First-principles data

Compound & System & Functional & Remark & Result \\
\hline
gaseous SiMe4 & name: tetramethylsilane & ωB97M-V//ωB97X-D3(BJ) & - & ΔE$_{relax}$ (cation, neutral geometry → cation geometry) -1.00 eV \\
gaseous Ru(C4H6) & name: (butadiene)ruthenium & ωB97M-V//ωB97X-D3(BJ) & - & ΔE$_{relax}$ (cation, neutral geometry → cation geometry) -0.15 eV; change in anion energy upon geometry optimization from the neutral structure -0.01 eV \\
gaseous AlMe(OiPr) & name: isopropoxo(methyl)aluminium & ωB97M-V//ωB97X-D3(BJ) & - & ΔE$_{relax}$ (cation, neutral geometry → cation geometry) -1.00 eV; change in anion energy upon geometry optimization from the neutral structure -0.28 eV \\
gaseous SiH2ClBr & name: bromochlorosilane & ωB97M-V//ωB97X-D3(BJ) & - & ΔE$_{relax}$ (cation, neutral geometry → cation geometry) -0.39 eV \\
gaseous SnH3(SMe) & name: trihydrido(methanethiolato)tin & ωB97M-V//ωB97X-D3(BJ) & - & ΔE$_{relax}$ (cation, neutral geometry → cation geometry) -0.31 eV \\
gaseous Te(OH)(OMe) & name: hydroxo(methoxo)tellurium & ωB97M-V//ωB97X-D3(BJ) & - & ΔE$_{relax}$ (cation, neutral geometry → cation geometry) -0.28 eV \\
gaseous W(CO)2(PH3) & name: dicarbonyl(phosphine)tungsten & ωB97M-V//ωB97X-D3(BJ) & a ground state's spin is unsure & ΔE$_{relax}$ (cation, neutral geometry → cation geometry) -0.29 eV \\
gaseous MoOF4 & name: tetrafluorooxomolybdenum & ωB97M-V//ωB97X-D3(BJ) & - & ΔE$_{relax}$ (cation, neutral geometry → cation geometry) -1.10 eV; change in anion energy upon geometry optimization from the neutral structure -0.54 eV \\
gaseous TaCl2(NMe2) & name: dichloro(dimethylamido)tantalum & ωB97M-V//ωB97X-D3(BJ) & a ground state's spin is unsure; spin-contaminated & ΔE$_{relax}$ (cation, neutral geometry → cation geometry) -0.11 eV; change in anion energy upon geometry optimization from the neutral structure -0.38 eV \\
gaseous SnHCl3 & name: trichlorohydridotin & ωB97M-V//ωB97X-D3(BJ) & - & ΔE$_{relax}$ (cation, neutral geometry → cation geometry) -0.93 eV; change in anion energy upon geometry optimization from the neutral structure -1.44 eV \\
gaseous Pd(allyl)(NH2) & name: (allyl)(amido)palladium & ωB97M-V//ωB97X-D3(BJ) & - & ΔE$_{relax}$ (cation, neutral geometry → cation geometry) -0.51 eV; change in anion energy upon geometry optimization from the neutral structure -0.43 eV \\
gaseous MoSCl4 & name: tetrachlorosulfidomolybdenum & ωB97M-V//ωB97X-D3(BJ) & - & cation energy change on optimisation from the neutral molecule's geometry (cation isomerises) -1.87 eV; change in anion energy upon geometry optimization from the neutral structure -0.25 eV \\
gaseous ZnCl2(NCMe) & name: (acetonitrile)dichlorozinc & ωB97M-V//ωB97X-D3(BJ) & - & ΔE$_{relax}$ (cation, neutral geometry → cation geometry) -0.85 eV \\
gaseous InMe3(NHMe2) & name: (dimethylamine)trimethylindium & ωB97M-V//ωB97X-D3(BJ) & - & ΔE$_{relax}$ (cation, neutral geometry → cation geometry) -1.05 eV \\
gaseous ReO(OMe) & name: methoxooxorhenium & ωB97M-V//ωB97X-D3(BJ) & - & ΔE$_{relax}$ (cation, neutral geometry → cation geometry) -0.09 eV; change in anion energy upon geometry optimization from the neutral structure -0.20 eV \\
gaseous Ru(CO)4(NH3) & name: amminetetracarbonylruthenium & ωB97M-V//ωB97X-D3(BJ) & - & ΔE$_{relax}$ (cation, neutral geometry → cation geometry) -1.09 eV; ΔE for relaxation of the anion from the neutral geometry to a weakly bound fragment complex -0.62 eV \\
gaseous GaMe(OH)2 & name: dihydroxo(methyl)gallium & ωB97M-V//ωB97X-D3(BJ) & - & ΔE$_{relax}$ (cation, neutral geometry → cation geometry) -0.92 eV \\
gaseous TeMe(SH) & name: methyl(sulfanyl)tellurium & ωB97M-V//ωB97X-D3(BJ) & - & ΔE$_{relax}$ (cation, neutral geometry → cation geometry) -0.38 eV \\
gaseous MnMe(CO)2 & name: dicarbonyl(methyl)manganese & ωB97M-V//ωB97X-D3(BJ) & - & ΔE$_{relax}$ (cation, neutral geometry → cation geometry) -0.57 eV \\
gaseous FeF3 & name: iron trifluoride & ωB97M-V//ωB97X-D3(BJ) & - & ΔE$_{relax}$ (cation, neutral geometry → cation geometry) -0.73 eV; change in anion energy upon geometry optimization from the neutral structure -0.31 eV \\
gaseous MoOCl(OiPr) & name: chloro(isopropoxo)oxomolybdenum & ωB97M-V//ωB97X-D3(BJ) & - & ΔE$_{relax}$ (cation, neutral geometry → cation geometry) -0.48 eV; change in anion energy upon geometry optimization from the neutral structure -0.15 eV \\
gaseous LaOBr & name: bromooxolanthanum & ωB97M-V//ωB97X-D3(BJ) & - & ΔE$_{relax}$ (cation, neutral geometry → cation geometry) -0.17 eV; change in anion energy upon geometry optimization from the neutral structure -0.01 eV \\
gaseous Rh(CO)(PF3) & name: carbonyl(trifluorophosphine)rhodium & ωB97M-V//ωB97X-D3(BJ) & spin-contaminated & ΔE$_{relax}$ (cation, neutral geometry → cation geometry) -0.58 eV \\
gaseous PCl3 & name: phosphorus trichloride & ωB97M-V//ωB97X-D3(BJ) & - & ΔE$_{relax}$ (cation, neutral geometry → cation geometry) -0.65 eV \\